First-principles data

According to PET-OMat-S (machine-learned potential), the (010) surface plane of Sn₂SiGe₃ in Cm (H-terminated 6.3 Å slab) has a γ (relative to bulk and molecular H₂) of 0.255 J/m2.
At the LDA level, Sb at the Se position (SbSe) (next to 4 Ga and 2 In) in indium gallium selenide InGaSe₂ in P4/mmm (substituted fraction x = 1/16) shows an electronic density of states near the Fermi level (within about 0.4 eV) of 0.398 states/eV per atom.
According to rev-vdW-DF2, Sn at the Sb position (SnSb) (site 1 of 2) in PtGeSb₂Te₅ in P3m1 (25% Sn-doped) has an electronic density of states near the Fermi level (within about 0.4 eV) of 0.486 states/eV per atom.
According to PBEsol+D3(BJ), neutral interstitial H (Hᵢ) in GeSi₅N₈ in I4̄ (28-site supercell, all Δμ = 0 relative to the elemental phases) (remark: doubtful: it includes the strain energy of another functional's geometry) has an energy of formation of 2.33 eV.